r2SCAN run on a-InGaZnO4, Ga atom (bonded to 6 O; 3.90 Å from the defect) at an O vacancy holding one H (charge -1; as H on metal; the missing O was bonded to 1 In, 1 Ga and 1 Zn; nearest metals In at 1.5 Å, Ga at 1.6 Å, Ga at 2.6 Å, Ga at 3.5 Å and Ga at 3.6 Å) (remark: not checked against measurements; a learned potential made the glass; the structure isn't a minimum in HSE06; metals trap two of the electrons, and in HSE06 such forms are almost never as stable as charge +1; without the cell's charged background, about 0.2 eV higher per unit of positive charge; with the core hole its sign may differ) finished: initial-state Ga 1s core-level binding energy shift relative to the Ga average in the defect-free film = -0.28 eV, initial-state contribution to the Ga 1s binding energy shift, referenced to the same atom with no defect present = -0.01 eV
r2SCAN run on a-Ga2O3, Ga atom (with a share of the trapped electrons; neighbours O at 1.85, 1.93, 2.04 and 2.12 Å; nearest metal Ga at 2.48 Å; 2.69 Å from the defect) at interstitial H (charge -1; as a hydroxyl; nearest metals Ga at 2.4 Å, Ga at 2.7 Å, Ga at 3.6 Å, Ga at 3.7 Å and Ga at 3.7 Å) (remark: not checked against measurements; a learned potential made the glass; metals trap two of the electrons, and in HSE06 such forms are almost never as stable as charge +1; without the cell's charged background, about 0.2 eV higher per unit of positive charge; with the core hole its sign may differ) finished: initial-state Ga 1s core-level binding energy shift relative to the Ga average in the defect-free film = -0.20 eV, initial-state contribution to the Ga 1s binding energy shift, referenced to the same atom with no defect present = 0.05 eV